Simulation summary

crystal	symmetry	system	functional	remark	result
reaction SiCl2OH* → SiCl2* + OH* on Mo/Si-terminated tetragonal MoSi2(110)	-	-	optB88-vdW//rev-vdW-DF2	not checked against measurements	reaction energy at infinite separation of the adsorbed species 0.54 eV
Ru(0001) slab with H adatoms in threefold fcc sites at full monolayer coverage	-	N atom (bonded to C and N, and to Ru of the surface) of intact adsorbed 1,2,4-triazole, coverage 0.99 × 10¹⁴ cm⁻²	r²SCAN+rVV10	-	bond length d(N-C) 1.33 Å; d(N–N) 1.35 Å; adsorbate–substrate bond distance d(N–Ru) 2.36 Å; vertical position with respect to the top non-H surface atom prior to adsorption 2.5 Å
a single Ru adatom on Si(111), with one H on each top Si atom	-	including any reaction with the surface	DFT (PBEsol)	the same calculation in r2SCAN+rVV10 missed its lab check; it reacts with the surface, and a lower structure may well be missing	atomic binding energy to the surface, referenced to the atom in vacuum (positive if bound) 5.72 eV
YMo6Se8	R-3	r2SCAN structure	HSE06 + Boltzmann transport with a constant mean free path	not checked against measurements	transverse orbital magnetoresistance Δρ/ρ at Bλ = 100 T nm (averaged over three axes) 1.4 %; transverse orbital magnetoresistance Δρ/ρ at Bλ = 1000 T nm (averaged over three axes) 42 %; orbital LMR at B × MFP = 100 T nm (mean of three axes) 0.69 %; orbital LMR at B × MFP = 1000 T nm (mean of three axes) 27 %